Computed values

Q: What does HSE06 give for V8Ir (space group I4/mmm)?
A: The mean atomic volume is 13 Å3/atom.

Task: estimate the AK13 result for tetragonal K₂Na₂SSe (space group P4mm).
Answer: k (193 nm) 0.107, directionally averaged long-wavelength refractive index 1.661 and birefringence (n_e − n_o) -0.001

Task: estimate the PBEsol result for trigonal SnGe (space group P3̄m1).
Answer: resistivity ρ at 300 K 65 uOhm cm

Q: What does BLYP give for cubic GaNbO₄ (space group F4̄3m)?
A: The K_0 is 81 GPa.

Task: estimate the r²SCAN result for tetragonal MnPtNi₂N (space group P4/mmm) (remark: doubtful).
Answer: ΔH_f -0.3 eV/atom

Q: What does r²SCAN give for rhombohedral SrZnC₂O₆ (space group R3̄) (under biaxial strain of +1.5% in the (101̄0) plane, other dimensions fixed)?
A: The average distance from each atom to its closest neighbor is 1.496 Å, the d_min(Sr–first shell) is 2.557 Å and the longest center-to-vertex distance in the Sr coordination polyhedron is 2.574 Å.

Task: estimate the PBEsol+DMFT result for monoclinic Nb₁₀SnPb (space group C2/m) (-2.25% [100] uniaxial strain, lateral dimensions fixed).
Answer: largest long-lived d-shell local moment in the paramagnetic state 0.138 Bohr magnetons, largest instantaneous d-electron local moment 1.749 Bohr magnetons and mass enhancement m*/m 1.110

Task: estimate the PBEsol result for rhombohedral MgRh₅ (space group R32) (under biaxial strain of +2.4% in the (0001) plane, other dimensions fixed).
Answer: lowest zone-center optical phonon frequency (negative if imaginary) 82.95 cm^-1

Q: What does r²SCAN give for rhombohedral Al₇P₂As₄Sb (space group R3m)?
A: The lowest zone-center optical phonon frequency (negative if imaginary) is 39.90 cm^-1, the isotropic average of the lattice thermal conductivity tensor at 300 K is 37.41 W/(m K), the lattice contribution to the thermal conductivity normal to the c axis at 300 K is 45.69 W/(m K), the lattice thermal conductivity in the c direction at 300 K is 20.86 W/(m K) and the Tr(κ_L)/3 at 300 K with zero isotopic mass variance is 37.63 W/(m K).

Q: What does r²SCAN give for rhombohedral Ti₂HfMo₂ (space group R3̄m) (using the Ti₂TaMo₂ cell parameters)?
A: The basal-plane ρ_e-ph at 300 K is 67.39 uOhm cm, the c-axis ρ_e-ph at 300 K is 34.26 uOhm cm, the electron-phonon coupling strength λ is 0.802 and the electronic MFP λ_e (T = 300 K) is 2.252 nm.

Task: estimate the PBEsol+DMFT result for TiIrSi2 (space group Pmc21).
Answer: calculated E_g 0.0 eV

Task: estimate the HSE06 result for Sr2ZnGa3Al4 (space group P-4m2).
Answer: average DOS within approximately ±0.2 eV of the Fermi level 0.145 states/eV per atom